Simulation summary

At the rev-vdW-DF2 level, the reaction H2O* + O* → 2 OH* on Rh(211) precovered with 7.5 O per nm² (1.07 nm² cell) (remark: this method missed its lab check on clean surfaces' barriers; the layer rearranges into a higher form than its reference, and a lower one may exist) shows an E<sub>act</sub> vs. separately adsorbed reactants of 0.17 eV, a reverse barrier height, E<sub>b</sub>,rev, from products at infinite separation on the surface of 0.89 eV and a transition-state energy relative to that on the clean surface, both referenced to the gas phase of 1.20 eV. At the r2SCAN+rVV10//rev-vdW-DF2 level, the step from cyclo[CCCH<sub>2</sub>CH<sub>2</sub>CCH(O)CH<sub>2</sub>CH<sub>2</sub>]* and O* (initial state) to cyclo[CCCH<sub>2</sub>CH<sub>2</sub>CH(O)CCH<sub>2</sub>CH]* and OH* (final state) on the Ir(100) facet (remark: the same calculation in rev-vdW-DF2 missed its lab check) shows an E<sub>act</sub> vs. separately adsorbed reactants of 1.71 eV. At the optB88-vdW//rev-vdW-DF2 level, the reaction Ru(acac)2(CO)2* + O* → Ru(acac)2(CO)* + CO2* on Ru(10-15) (acac: acetylacetonate) (remark: the same calculation in rev-vdW-DF2 missed its lab check; a lower path, on which other bonds change too, may exist; the barrier may be far too high, as the path may not begin at the reactant's lowest pose; only an estimate, as no saddle converged) shows an E<sub>act</sub> vs. separately adsorbed reactants of 1.74 eV.